{"compound": "PtN₂O₂", "space_group": "R3̄m, #166", "system": "(0001) in-plane biaxial strain of +3%", "method": "BEEF-vdW", "calculated band-gap energy [eV]": 1.26}
{"compound": "AuKRbAs", "space_group": "P2₁/m, #11", "method": "rev-vdW-DF2", "CBM effective mass [m₀]": 0.31}
{"compound": "Al₂Sr₂Si₂PN₅", "space_group": "P1, #1", "method": "GGA-PBEsol", "cell volume per atom [Å^3/atom]": 13.7}
{"compound": "Al₃PSb₂", "space_group": "I4̄m2, #119", "method": "r²SCAN", "remark": "without LO-TO splitting", "highest phonon wavenumber at q = 0 (without LO–TO splitting) [1/cm]": 389}
{"compound": "NiAs-type AlP", "space_group": "P6₃/mmc, #194", "method": "TM", "cell volume per atom [Å^3/atom]": 15.6}
{"compound": "Al₂GaN₃", "space_group": "I4/mmm, #139", "system": "at 20 GPa", "method": "r2SCANh", "cell volume per atom [Å^3/atom]": 8.0}
{"compound": "ZnTe", "space_group": "P6₃mc, #186", "method": "GGA-PBEsol", "remark": "doubtful", "static dielectric constant ε0": 11.4, "lab value": "ZnTe (cubic, F-43m): static permittivity = 9.7 (298 K)"}
{"compound": "Zn6ZrO8", "space_group": "Fm-3m", "method": "PBEsol+U", "cell volume per atom [Å^3/atom]": 10.7}
{"compound": "Ba2HfZrO6", "space_group": "P4/mmm", "system": "-2.4% biaxial strain in the (001) plane", "method": "GGA-PBEsol", "E_strain [meV/atom]": 21.71, "average in-plane stress (tensile positive) [GPa]": -10.29}
{"compound": "Na2GeBr2Cl2", "space_group": "Cmmm", "method": "GGA-PBEsol", "bulk modulus K [GPa]": 17}
{"compound": "BeHg₅Se₂Te₄", "space_group": "P3m1, #156", "method": "MACE-MPA-0 (machine-learned potential)", "second-order elastic constant C44 [GPa]": 13.43, "Poisson's ratio from the Hill-averaged bulk and shear moduli": 0.334, "polycrystalline P-wave velocity [km/s]": 2.864, "shear sound speed (polycrystalline) [km/s]": 1.430, "Debye temperature from elastic constants [K]": 149.7}
{"compound": "Zr₃SnSSe₇", "space_group": "P3m1, #156", "method": "rVV10", "min. optical phonon freq. at Γ (imag. as negative) [1/cm]": 16.10}
{"compound": "Sc₂HgSe₄", "space_group": "P4̄2m, #111", "method": "DFT-LDA", "Debye temperature from elastic constants [K]": 141.9}
{"compound": "CaSc2ZrO6", "space_group": "R-3", "method": "GGA-PBEsol", "cell volume per atom [Å^3/atom]": 13.2}
{"compound": "Pt₂LaGe₂", "space_group": "I4/mmm, #139", "system": "at the lattice parameters of LaFe₂Ge₂", "method": "HSE", "min. optical phonon freq. at Γ (imag. as negative) [1/cm]": 55.65}
{"compound": "RhZnF₆", "space_group": "R3̄, #148", "system": "(0001) in-plane biaxial strain of +1.6%", "method": "r²SCAN", "lattice strain perpendicular to the (0001) planes [%]": -1.157}
{"compound": "FeB-type MnB", "space_group": "Pnma, #62", "system": "(100) in-plane biaxial strain of +2%", "method": "GGA-PBEsol", "min. optical phonon freq. at Γ (imag. as negative) [1/cm]": 236.3}
{"compound": "Ag₂Sr₂AsPO₈", "space_group": "Amm2, #38", "system": "uniaxial [010] strain of -2%", "method": "r²SCAN", "E_strain [meV/atom]": 1.769, "applied uniaxial stress (σ > 0 for tension) [GPa]": -1.905}
{"compound": "Zn₂Mg₂S₃Te", "space_group": "R3m, #160", "system": "ε_biax = +1.5% in the (0001) plane, all other strains zero", "method": "M05", "calculated lowest direct band-gap energy E_dir [eV]": 2.189}
{"compound": "AlSiSe", "space_group": "R3̄m, #166", "method": "optB88-vdW", "directionally averaged hole effective mass (harmonic mean) [m₀]": 0.345}
{"compound": "InSe", "space_group": "Pnnm, #58", "method": "r²SCAN", "largest normal-mode wavenumber at the simulation cell's Brillouin-zone center [1/cm]": 234.8}
{"compound": "Si3Ge5", "space_group": "P-43m", "method": "TPSS", "remark": "doubtful: it includes the strain energy of another functional's geometry", "enthalpy of mixing ΔH_mix with respect to pure Fd3̄m germanium and Fd3̄m silicon [meV/atom]": 32.39}
{"compound": "NaLaS2", "space_group": "R-3m", "method": "HSE", "calculated band-gap energy [eV]": 3.42}
{"compound": "Sn₃Mg₃S₂Se₄", "space_group": "P3̄m1, #164", "method": "GGA-PBEsol", "N(E) within ~0.4 eV of EF [states/eV per atom]": 0.128, "VRH shear modulus G [GPa]": 28.18, "VRH-averaged elastic modulus E [GPa]": 73.18, "second-order elastic constant C11 [GPa]": 86.04, "second-order elastic constant C12 [GPa]": 33.70, "second-order elastic constant C13 [GPa]": 52.43}